First-principles data

Compound & System & Method & Remark & Binding energy of occupied level 16, counted from the highest, with levels of like energy grouped [eV] & Binding energy of occupied level 17, counted from the highest, with levels of like energy grouped [eV] & Binding energy of occupied level 18, counted from the highest, with levels of like energy grouped [eV] & Binding energy of occupied level 19, counted from the highest, with levels of like energy grouped [eV] & Binding energy of occupied level 20, counted from the highest, with levels of like energy grouped [eV] & Binding energy of occupied level 21, counted from the highest, with levels of like energy grouped [eV] \\
\hline
gaseous SiCl4(NHMe2) & name: tetrachloro(dimethylamine)silicon & G0W0@ωB97X-D3(BJ)//ωB97X-D3(BJ) & not checked against measurements & 22.5 & 24.0 & 24.0 & 25.1 & 26.1 & 30.1 \\